Calculated properties

Crystal, Symmetry, System, Method, Remark, Result
cubic Y2O3, Ia-3, "Ti on Y's site, on the Y site with 6 O neighbours at a mean 2.28 Å, net spin 1 μB at charge +2 and 0 μB at charge +1, in a metastable form at charge +1", r²SCAN, one charge would lose its carrier to a band; from an extrapolated curve; such values missed their lab check, "relaxation energy (charge +2, from the geometry of charge +1) 0.86 eV; Huang Rhys factor (charge +2, from the geometry of charge +1) 29"
wurtzite GaN, P63mc, "Ca on Ga's site next to a vacancy of Ga, net spin 0 μB at charge 0 and 1 μB at charge -1", r²SCAN, a lower electronic state was found; such values missed their lab check, "relaxation energy (charge 0, from the geometry of charge -1) 0.75 eV; Huang Rhys factor (charge 0, from the geometry of charge -1) 17; effective phonon energy (charge 0, along the 0/-1 configuration coordinate) 38 meV; relaxation energy (charge -1, from the geometry of charge 0) 0.89 eV; Huang Rhys factor (charge -1, from the geometry of charge 0) 22; effective phonon energy (charge -1, along the 0/-1 configuration coordinate) 37 meV"
HfZrO₄, Pc, "defect pair of the O vacancy and H at an interstitial site (V_O–Hᵢ), at an O site coordinated by 2 Hf and 2 Zr (mean distance 2.19 Å), magnetic moment 0 μB in charge state -1 and 1 μB in charge state -2, metastable configuration in charge state -2", HISS, from an extrapolated curve; such values missed their lab check, "relaxation energy (charge -2, from the geometry of charge -1) 0.79 eV; Huang Rhys factor (charge -2, from the geometry of charge -1) 20"
alpha-quartz SiO₂, -, "defect pair of a substitutional B impurity at the Si site and Cu at an interstitial site (B_Si–Cuᵢ), net magnetization 1 μB (q = +1), 0 μB (q = 0)", r²SCAN, such values missed their lab check, "relaxation energy (charge +1, from the geometry of charge 0) 1.04 eV; Huang Rhys factor (charge +1, from the geometry of charge 0) 38; effective phonon energy (charge +1, along the +1/0 configuration coordinate) 20 meV; relaxation energy (charge 0, from the geometry of charge +1) 1.20 eV; Huang Rhys factor (charge 0, from the geometry of charge +1) 46; effective phonon energy (charge 0, along the +1/0 configuration coordinate) 20 meV"